First-principles data

An interstitial Ti atom in beta-silicon nitride [P6_3/m] (charge 0, spin 1, about Ci symmetry, nucleus: Ti with 6 N at 2.44 to 2.46 Å and 6 Si at 2.71 to 2.81 Å, part of the defect and with the most spin) was studied in DD-PBE0 on HSE06 geometries (remark: transition-metal guests' couplings missed their lab check; this charge is never the stable one; the orbital term is left out, and may be large), where its axial ⁴⁷Ti hyperfine coupling b (A∥ = a + 2b) equals 3.74 MHz. The vacancy-Ti pair (V_O–Ti_Hf) in monoclinic hafnium oxide (charge 0, spin 1, on the O site with 3 Hf at a mean 2.08 Å, about C1 symmetry, nucleus: Ti with 6 O at 2.04 to 2.26 Å, part of the defect and with the most spin) was studied in HSE (remark: transition-metal guests' couplings missed their lab check; the orbital term is left out, and may be large), where its axial ⁴⁷Ti hyperfine coupling b (A∥ = a + 2b) equals 8.65 MHz. Within r2SCAN on HSE06 geometries, F substituting for O in rutile titanium dioxide [P4_2/mnm] (charge 0, spin 1/2, about Cs symmetry, nucleus: Ti with 6 O at 1.92 to 2.00 Å, 3.5 Å from the atom with the most spin) (remark: hardly checked against measurements for such a metal; the orbital term is left out, and may be large; in a test radical the isotropic part was over 25% off the all-electron value) is found to have an axial ⁴⁷Ti hyperfine coupling b (A∥ = a + 2b) of -0.56 MHz.